First-principles data

When LiMnBi [P4/nmm, No. 129] (with the lattice vectors of LiMnSb) is calculated with DFT-LDA, the net magnetic moment μ is 1.22 μB per atom.

We ran DFT (PBEsol) on Mn6ZnSnN2 [P4/mmm, No. 123] (+3% strain along the [100] axis, no transverse cell relaxation) and found that its net magnetic moment μ is 0.64 μB per atom.

We ran MGGAC on MnAu6Ag2 [C2/m, No. 12] (biaxially strained by -1.2% in the (100) plane) and found that its net magnetic moment μ is 0.50 μB per atom.

When Zr4CrN5 [R-3m, No. 166] is calculated with r2SCAN meta-GGA, the net magnetic moment μ is 0.21 μB per atom.

When Tl2LiTiCl6 [P-3m1, No. 164] is calculated with DFT (PBEsol), the net magnetic moment μ is 0.10 μB per atom.

We ran BEEF-vdW on LaNi7O12 [Im-3] (at 3 GPa) and found that its net magnetic moment μ is 0.24 μB per atom.

When RhPt4Ag3 [P3m1, No. 156] is calculated with DFT (PBEsol) (remark: doubtful), the net magnetic moment μ is 0.10 μB per atom.

We ran PBEsol+SOC on UFeS3 [Cmcm] and found that its net magnetic moment μ is 0.35 μB per atom.